Calculated properties

diamond-cubic Ge, nearest-neighbor V_{Ge}–Bi_{Ge} pair, μ_tot(q = -2) = 1 μB, μ_tot(q = -3) = 0 μB by DD-r²SCAN (remark: depends on the cell's size; such values missed their lab check) -> luminescence band width at 0 K for capture of an electron by the defect with charge -2 0.06 eV, luminescence band width at 0 K for capture of a hole by the defect with charge -3 0.04 eV
Li+V co-substituted rocksalt AlN (cation-site fractions: 16.7% Li, 16.7% V), 0 GPa, Al32Li8V8N48 quasirandom supercell, single configuration by DFT (PBEsol) (remark: the same calculation in r2SCAN+rVV10 missed its lab check; a structure wasn't relaxed in its final electronic state; a structure has almost no gap, so the k-mesh may be too coarse; sensitive to the k-mesh or electronic state) -> total energy difference with respect to the wurtzite phase -69.8 meV per formula unit
Al–Me-amd bond scission in Al(Me-amd)(C2H5)2* to Al(C2H5)2* + Me-amd* on the Al/Ir-terminated IrAl(110) slab, Me-amd: N,N'-dimethylacetamidinate by harmonic transition-state theory on RPBE//rev-vdW-DF2 -> log10 of the forward rate constant in s⁻¹ at 200 °C 12.4, log10 of the forward rate constant in s⁻¹ at 300 °C 12.6, log10 of the forward rate constant in s⁻¹ at 400 °C 12.8, log10 of the reverse rate constant in s⁻¹ at 300 °C, per site at unit coverages 9.3, common logarithm of the reaction probability per molecule striking the surface from the gas at 300 °C -10.0
3C-SiC, point defect Al_{C} by hybrid DFT (HSE06) (remark: a further charge may be stable; not checked against measurements) -> lowest stable charge state -1 e
bare Ru(0001), Br atom (bonded to Ti, and to Ru of the surface; one of 2 alike) of intact adsorbed TiBr4, coverage 0.99 per nm² by RPBE ΔSCF on r²SCAN+rVV10 geometries (remark: not checked against measurements; partly dissociated, with a bond stretched by over 18%) -> Br 3d5/2 binding energy shift relative to Br bonded to Ti in gas-phase TiBr4 (work function of the adsorbate-free surface added) -1.95 eV
amorphous SiO2 with 4.1 OH per nm², C atom (in C4H12NSi; bonded to 3 H and Si; one of 2 alike) of the adsorbed product of the step O-H* + SiMe2(NMe2)2 → O-SiMe2(NMe2)* + HNMe2, coverage 0.69 per nm² by PBEsol ΔSCF on r²SCAN+rVV10 geometries (remark: its lab check passed, but had no case like this; one small patch, and a learned potential made the glass; the surface is metastable, as it has a lower form; the product may have lower forms) -> EB(C 1s) (adsorbate-free surface E_vac = 0, calibrated to one experimental line) 290.00 eV
low-density amorphous InGaZnO4 (5.24 g/cm³), Zn atom (bonded to 3 O; to 4 O without the defect; 3.32 Å from the defect) at interstitial H (charge -1; as a hydroxyl; nearest metals Ga at 2.5 Å, Ga at 2.7 Å, In at 2.7 Å, Ga at 3.3 Å and Zn at 3.3 Å) by LAK on r²SCAN geometries (remark: such values missed their lab check; a learned potential made the glass; metals trap two of the electrons, and in HSE06 such forms are almost never as stable as charge +1; includes a lasting rearrangement of the glass) -> ⁶⁷Zn NQCC (C_Q) -19.6 MHz
CHCCHCHC* on Ir(111) by rev-vdW-DF2 -> closest C(ads)–Ir(surf) contact 2.00 angstrom, longest C-C bond length in the adsorbate 1.44 angstrom, longest carbon-hydrogen bond length in the adsorbate 1.10 angstrom